{"compound": "S at the coincidence interface of Cu(111) with Si-terminated 3C-SiC(111)", "system": "most stable site, one solute atom per 0.72 nm², matched at 13:9 surface cells, rotated by 13.9°, SiC strained by -1.4% and -1.4%", "method": "r2SCAN", "remark": "an idealized interface, with no sites tried inside the SiC", "r_min(S–Si) measured from the solute [Å]": 2.20, "r_min(S–Cu) measured from the solute [Å]": 2.53, "q_Bader of the S solute [e]": -1.07, "Hirshfeld magnetic moment on the S solute atom [Bohr magnetons]": 0.00, "S solute Voronoi volume [Å3]": 13.2}
{"compound": "S substituting for W at the (103)[010] symmetric tilt grain boundary in C11b WSi2", "system": "most stable site, one solute atom per 1.00 nm²", "method": "r2SCAN", "r_min(S–Si) measured from the solute [Å]": 2.20, "r_min(S–W) measured from the solute [Å]": 2.55, "q_Bader of the S solute [e]": -1.53, "S solute Voronoi volume [Å3]": 14.1}
{"compound": "S substituting for Mo at the coincidence interface of tetragonal MoSi2(110) with Ti-terminated TiN(111)", "system": "most stable site, one solute atom per 0.71 nm², matched at 4:9 surface cells, rotated by 0.1°, TiN strained by 0.9% and 0.6%", "method": "r2SCAN", "remark": "an idealized interface, with no sites tried inside the TiN", "r_min(S–Si) measured from the solute [Å]": 2.23, "r_min(S–Mo) measured from the solute [Å]": 2.58, "r_min(S–Ti) measured from the solute [Å]": 2.65, "q_Bader of the S solute [e]": -1.43, "Hirshfeld magnetic moment on the S solute atom [Bohr magnetons]": 0.00, "S solute Voronoi volume [Å3]": 14.9}
{"compound": "S substituting for Mo at the coincidence interface of tetragonal MoSi2(110) with Ta-terminated WC-type TaN(0001)", "system": "most stable site, one solute atom per 0.71 nm², matched at 4:9 surface cells, rotated by 0.1°, TaN strained by 2.8% and 2.5%", "method": "r2SCAN", "remark": "an idealized interface, with no sites tried inside the TaN", "r_min(S–Si) measured from the solute [Å]": 2.15, "r_min(S–Ta) measured from the solute [Å]": 2.31, "q_Bader of the S solute [e]": -1.36, "S solute Voronoi volume [Å3]": 14.9}